Calculated properties

[DFT-r2SCAN] CrAl₂ in Pnma, no. 62, FM: mean density of states in a window of roughly ±0.4 eV centred on E_F = 0.459 states/eV per atom, spin polarisation near the Fermi level = -16.19 %, largest atomic spin magnetic moment = 2.122 μ_B
[r2SCAN+rVV10] ordered Ba₀.₅Ca₀.₅Mn₄As₂ in P2/m, no. 10 (remark: doubtful: the cells may be in different spin or electronic states, so their differences needn't come from the stated change): mean density of states in a window of roughly ±0.4 eV centred on E_F = 0.411 states/eV per atom, spin polarisation near the Fermi level = -41.34 %, largest atomic spin magnetic moment = 4.104 μ_B
[DFT-r2SCAN] Sr₂Mg₂ZnAu₃Al₄ in Cm, no. 8 (remark: doubtful): mean density of states in a window of roughly ±0.4 eV centred on E_F = 0.332 states/eV per atom
[vdW-DF2] Cu₂CdSnSeTe₃ in Cm, no. 8: mean density of states in a window of roughly ±0.4 eV centred on E_F = 0.153 states/eV per atom
[DFT (LDA)] Cr4Fe2AlGa in Pmmn, -3% biaxial strain in the (010) plane: mean density of states in a window of roughly ±0.4 eV centred on E_F = 0.809 states/eV per atom
[DFT-PBEsol] Pd₃Ge in Pmmn, no. 59: mean density of states in a window of roughly ±0.4 eV centred on E_F = 0.469 states/eV per atom
[vdW-DF3-opt2] Au₆ZnGa in Pmmm, no. 47: mean density of states in a window of roughly ±0.4 eV centred on E_F = 0.288 states/eV per atom
[MS-B86bl] HfZr₂NbTe₈ in C2/m, no. 12: mean density of states in a window of roughly ±0.4 eV centred on E_F = 0.443 states/eV per atom
[DFT-r2SCAN] Au₃Ge in Pmmn, no. 59: mean density of states in a window of roughly ±0.4 eV centred on E_F = 0.257 states/eV per atom
[TM] ZrIrSi in P2₁/m, no. 11: mean density of states in a window of roughly ±0.4 eV centred on E_F = 0.549 states/eV per atom
[BEEF-vdW] ScPd₂Ni in P4/mmm, no. 123, non-spin-polarized: mean density of states in a window of roughly ±0.4 eV centred on E_F = 0.913 states/eV per atom